DFT results

hybrid DFT (HSE06) gives Cu2HgBr3I (space group P1) a computed width of the largest electronic gap close to E_F of 1.748 eV and a computed E_LUMO − E_HOMO of 1.748 eV.
HSE06+D3 gives a sheet of scandium(III) selenide (space group R3̄m) (2-layer slab) an IP of 6.97 eV.